{"formula": "monoclinic Zn3Hg2Se3Te2", "sg": "Cm, No. 8", "xc": "Stillinger-Weber (force field)", "softest optical mode frequency at q = 0 (negative if unstable) [1/cm]": 48.90}
{"formula": "SbSeBr", "sg": "P3m1", "case": "P3m1 order with 25% unlike pairs", "xc": "rev-vdW-DF2", "atomic volume [A^3/atom]": 28.9}